Q: What does r²SCAN give for Li3SbO4 (P-43n)?
A: The Poisson's ratio (Voigt–Reuss–Hill average) is 0.336, the aggregate compressional wave velocity VP is 4.903 km/s, the vt (polycrystal) is 2.438 km/s and the elastic Debye temperature θD is 366.4 K.

Q: What does GGA-PBEsol give for YAlF6 (Fm-3m)?
A: The Poisson's ratio (Voigt–Reuss–Hill average) is 0.308, the aggregate compressional wave velocity VP is 7.125 km/s, the vt (polycrystal) is 3.751 km/s and the elastic Debye temperature θD is 499.0 K.

Task: estimate the GGA-PBEsol result for Pd2In (Fd-3m).
Answer: Poisson's ratio (Voigt–Reuss–Hill average) 0.425, aggregate compressional wave velocity VP 3.963 km/s, vt (polycrystal) 1.431 km/s and elastic Debye temperature θD 187.3 K

Q: What does GGA-PBEsol give for LiNbF6 (Fm-3m)?
A: The Poisson's ratio (Voigt–Reuss–Hill average) is 0.276, the aggregate compressional wave velocity VP is 4.460 km/s, the vt (polycrystal) is 2.481 km/s and the elastic Debye temperature θD is 333.4 K.